Compound & Space group & Theory & Remark & Formation enthalpy [eV atom⁻¹] & observed \\
\hline
RuRhNiAl & F-43m & PET-OMat-S (machine-learned potential) & - & -0.32 & - \\
tolbachite (cupric chloride) & - & PBE+D4 & - & -0.57 & formation enthalpy -0.7604 eV/atom (298 K) \\
orthorhombic HfWTi2O8 & Cmmm, No. 65 & rSCAN & doubtful: it includes the strain energy of another functional's geometry & -3.12 & - \\
Ca2LaTaN4 & I-4m2 & DFT-PBE & doubtful: it includes the strain energy of another functional's geometry & -1.36 & - \\